Simulation summary

Q: What does RPBE//r2SCAN+rVV10 give for the reaction O-SiMe3* + OH → O-SiMe2(OH)* + Me (ligand's substitution by a radical; following O-H* + SiMe3(NMe2) → O-SiMe3* + HNMe2; the grafted Si is bonded to one O of the surface) on α-cristobalite SiO<sub>2</sub>(101) with single silanols (one OH per surface Si) at 4.9 per nm² (cell cross-section 1.63 nm² parallel to the surface) (remark: not checked against measurements; a barrierless path may exist; other bonds change too)?
A: The energy barrier measured from an intermediate is 1.43 eV, the ΔE‡ measured from the infinitely separated reactants is 0.31 eV and the barrier for the back reaction out of an intermediate is 2.01 eV.

Task: estimate the rev-vdW-DF2//r2SCAN+rVV10 result for the etch step CCl4(g) → CCl3 (near the surface, with no covalent bond to it) + Cl (on 1 Hf), where the CCl3 is held as a cation (CCl4 breaking its C-Cl bond) on pristine amorphous HfO<sub>2</sub> surface (simulation cell with a 1.19 nm² cross-section parallel to the surface) (remark: not checked against measurements; one patch of a glass that a learned potential made).
Answer: reaction barrier with respect to the adsorbed reactant 0.45 eV, relative energy of the transition state, with the separated reactants as zero -0.28 eV, transition-state energy relative to the final state, E<sub>TS</sub> − E<sub>FS</sub> 0.05 eV and highest overall barrier between any state and a later state on the energy profile 0.45 eV